Computed values

| Formula | Space group | Theory | Result |
|---|---|---|---|
| NaTlAg2Cl6 | R3 | r2SCAN+rVV10 shifted to the HSE06 gap | calculated onset above band gap 0.35 eV; onset of direct absorption at 10 per μm 3.03 eV; direct absorption at 589 nm 0.13 per μm; efficiency of an ideal solar cell 0.5 μm thick by direct absorption 14.1 % |
| ZrNi5Al4 | P4/mmm | r²SCAN | plasma frequency 6.03 eV; rms Fermi velocity 5.56 ×10⁵ m/s; resistivity times mean free path 8.07 ×10⁻¹⁶ Ω m²; lowest plasma frequency 4.68 eV; highest plasma frequency 6.61 eV; resistivity times mean free path along best axis 6.86 ×10⁻¹⁶ Ω m² |
| CaY4Ag5 | P4/mmm | r²SCAN | volume 24 Å³ per atom |
| Pd2Pt3Ga2 | C2/m | r²SCAN | mean Bader charge (Pd) -0.14 e; mean Bader charge (Pt) -0.46 e; mean Bader charge (Ga) 0.83 e |
| BaBSe3 | P21/c | r2SCAN+rVV10 | nearest neighbours (B–Se) 1.91 Å; nearest neighbours (Ba–Se) 3.32 Å |
| Ca11Mn2N10 | Cm | r²SCAN | hole mass (along a) 3.1 m_e; hole mass (along b) 4.0 m_e |
| Hf4Ir7Ge6 | Im-3m | r²SCAN | elastic constant (C11) 348 GPa; elastic constant (C12) 159 GPa; elastic constant (C44) 111 GPa |
| Au2SnS3 | Cmc21 | r2SCAN+rVV10 | hole mass (along c) 0.59 m_e; hole mass (along a) 0.89 m_e; hole mass (along b) 1.6 m_e |
| ZrTi3C2Sb2 | P3m1 | r²SCAN | colour CIELAB (L*) 77; colour CIELAB (a*) 4; colour CIELAB (b*) 11; colour CIELAB (C*) 11 |
| Na3PdGa3O8 | R-3m | r²SCAN | energy above hull 0.0 meV/atom; cohesive energy 4.35 eV/atom; density 5.16 g/cm³ |
| Na2Ni2NpSe4 | P-1 | HSE | calculated band gap 1.3 eV |
| Gd2MoO6 | C2/c | r²SCAN | largest spin moment within a sphere 6.85 μB; best other order less best altermagnet -0.2 meV per magnetic atom |
| CaMg6Ag6 | Immm | r²SCAN | field gradient Vzz (Ca) -0.32 ×10²¹ V/m²; field gradient's asymmetry (Ca) 0.93; quadrupole coupling size (Ca) 0.315 MHz; highest NQR line (Ca) 0.061 MHz |
| RbCa2NpBr8 | P2/m | r2SCAN+U | formation energy -2.1 eV per atom |
| RbGe2Br5 | Cmcm | r2SCAN+rVV10 | electrons per atom (filled shells, Rb 4p) 6.0; band centre from the valence band top (filled shells, Rb 4p) -10.31 eV; electrons per atom (filled shells, Ge 4s) 1.9; band centre from the valence band top (filled shells, Ge 4s) -6.65 eV; electrons per atom (filled shells, Ge 4p) 1.7; electrons per atom (filled shells, Br 4p) 5.4 |
| KLuBeSe3 | Cmcm | r2SCAN+rVV10 shifted to the HSE06 gap | refractive index at 589 nm (along a) 2.45; refractive index at 589 nm (along b) 2.29; refractive index at 589 nm (along c) 2.43 |